r2SCAN meta-GGA gives a substitutional S impurity (S$_{\mathrm{Mo}}$) in body-centered cubic Mo (remark: the same calculation in PBEsol missed its lab check) a lowest eigenvalue of the elastic dipole tensor (positive for lattice expansion) of -5.4 eV, an intermediate principal elastic dipole component (sign convention: positive = expansive) of -5.0 eV and a P$_1$ (elastic dipole principal values ordered P$_1$ ≥ P$_2$ ≥ P$_3$, positive for dilatation of the crystal) of -5.0 eV. transition-state theory on HSE06-D3(BJ)//r²SCAN+rVV10 gives the reaction Ru(EtCp)2 → C14H17Ru* + H* (by C-H scission, and then H2O leaves to the gas; Ru(EtCp)2 = bis(ethylcyclopentadienyl)ruthenium) at a full inhibitor layer of (dimethylamino)trimethylsilane (bound by SiMe3(NMe2) + H* → SiC3H9* + C2H7N; 2.8 per nm²), less one molecule per cell, on Cu$_2$O(100) surface bearing 5.6 bridging OH groups per nm², representing the native oxide of copper (1.43 nm² surface unit cell, gas-phase pressure of 10 Pa) (remark: not checked against measurements; from a constrained structure, not a true saddle; the highest top is that of the by-product's leaving; the true top may be higher; with estimated vibrations) a log10(net TOF / s⁻¹) at 150 °C, without competing reactions of -12.9, a log10(net TOF / s⁻¹) at 250 °C, without competing reactions of -10.7 and a log10(net TOF / s⁻¹) at 350 °C, without competing reactions of -9.2. r²SCAN+rVV10 gives (Y, Mo)-codoped t-ZrO$_2$ (P42/nmc) with dopants on 12.5% and 6.25% of cation sites, respectively (fully relaxed, single Zr$_{26}$Y$_4$Mo$_2$O$_{64}$ SQS) an effective coordination number of oxygen of 3.2 and a mean bond length around O of 2.126 Å. transition-state theory on ωB97M-V//r²SCAN+rVV10 predicts that the reaction O-Hf(C5H5)(NMe2)2* + NH3 → O-Hf(NH2)(NMe2)2* + CpH (co-reactant's ligand exchange; following O-H* + HfCp(NMe2)3 → O-Hf(C5H5)(NMe2)2* + HNMe2; the grafted Hf is bonded to one O of the surface) on α-cristobalite SiO$_2$(101) with 4.9 single Si-OH groups per nm² (1.63 nm² surface cell) (remark: r2SCAN+rVV10 missed its lab check on barriers; a barrierless path may exist; a higher saddle may lie on the way; the products lie above the transition state) has a lg(r/s⁻¹) per free surface site, gas → TS, 1 Torr, 100 °C of -11.1, a lg(r/s⁻¹) per free surface site, gas → TS, 1 Torr, 200 °C of -8.2, a lg(r/s⁻¹) per free surface site, gas → TS, 1 Torr, 300 °C of -6.2, a lg(r/s⁻¹) per free surface site, gas → TS, 1 Torr, 400 °C of -4.9, a log10 k$_{ads}$→TS (k in s⁻¹) at 100 °C of -8.7 and a log10 k$_{ads}$→TS (k in s⁻¹) at 200 °C of -4.2. r2SCAN meta-GGA predicts that H interstitial in amorphous In-Ga-Zn-O (In:Ga:Zn = 2:1:2) (averaged across samples) (remark: a learned potential made the glass; not checked against measurements; the RPA puts such levels lower in energy; some of its traps are shallow in r2SCAN, and may ionise in a larger cell) has a thermodynamic (+1/-1) level measured downwards from the conduction band minimum, with the site optimized separately for each charge state of -0.94 eV. PBEsol on rescaled r²SCAN geometries gives the Cl-P complex formed by replacing two Cu atoms with one Cl and one P in Cu in Fm$\bar{3}$m, no. 225 (108-site supercell, 3.09 Å apart, on lattice sites 2.53 Å apart, sharing no host neighbours) (remark: the same calculation in r2SCAN missed its lab check on indium's pairs in Cu and Ag) an E$_b$ (positive if bound) of 0.162 eV. HSE06 (relaxed in HSE06) predicts that hydrogen interstitial (H_i) in amorphous Ga-Zn oxide with Ga:Zn = 5:1 (N = 174 atoms, sample 4, E$_F$ − E$_{CBM}$ = 0, with respect to ½H$_2$) (remark: a learned potential made the glass; not checked against measurements; includes a lasting rearrangement of the glass) has a ΔE$_f$ of OH adjacent to two trapped electrons at its lowest-energy site (q = -1) of 0.16 eV. DD-RSH-CAM + a hydrogenic model with r²SCAN's band mass predicts that a vanadium-on-In substitution in wurtzite InN in P6$_3$mc, no. 186 (remark: an unsure finite-size correction; less sure for a partly filled d or f shell; this method missed its lab check) has a (2+/+) thermodynamic transition level above the valence band edge of 0.66 eV, a (2+/+) thermodynamic transition level below the conduction band edge of 0.02 eV, a (+/0) thermodynamic transition level above the valence band edge of 0.68 eV and a (+/0) thermodynamic transition level below the conduction band edge of 0.00 eV. r²SCAN+rVV10//rev-vdW-DF2 predicts that the BF(a) → B(a) + F(a) dissociation step on the W(110) facet (remark: the same calculation in rev-vdW-DF2 missed its lab check) has an activation energy from the adsorbed reactant of 1.39 eV. HSE06 on r²SCAN geometries gives a metal with a share of the trapped electrons at an O vacancy (charge 0) in amorphous Ga-Zn mixed oxide with a molar Ga-to-Zn ratio of 1:2 (remark: such values missed their lab check; a learned potential made the glass) a zinc-67 quadrupolar coupling magnitude C_Q averaged across 4 sites where the atom is zinc of 20.0 MHz, a ⁶⁷Zn C_Q magnitude (min of 4 Zn sites) of 9.1 MHz, a highest absolute value of C_Q(⁶⁷Zn) across 4 Zn-occupied sites of 38.3 MHz and a 1σ width of the distribution of zinc-67 quadrupolar coupling (C_Q) magnitudes over 4 Zn sites of 13.7 MHz. rev-vdW-DF2 gives CoZn13 in C2/m (remark: not checked against measurements) a Δ$_f$G at T = 200 °C within the harmonic approximation of -0.044 eV/atom, a Δ$_f$G at T = 300 °C within the harmonic approximation of -0.042 eV/atom and a Δ$_f$G at T = 400 °C within the harmonic approximation of -0.040 eV/atom. r²SCAN+rVV10 gives a freestanding (110)-oriented HfO$_2$ thin film 8 cation layers thick, cut from the ferroelectric orthorhombic Pca2_1 phase (polar c axis, 3 O adsorbed as peroxide per 36 Å² cell on each surface) (remark: not checked against measurements) a cation Bader charge averaged over cation layer 1 (layer 1 at the face with the higher vacuum level) of 2.59 e, a cation Bader charge averaged over cation layer 2 (layer 1 at the face with the higher vacuum level) of 2.64 e, a cation Bader charge averaged over cation layer 3 (layer 1 at the face with the higher vacuum level) of 2.66 e, a cation Bader charge averaged over cation layer 4 (layer 1 at the face with the higher vacuum level) of 2.66 e, a cation Bader charge averaged over cation layer 5 (layer 1 at the face with the higher vacuum level) of 2.66 e and a cation Bader charge averaged over cation layer 6 (layer 1 at the face with the higher vacuum level) of 2.66 e.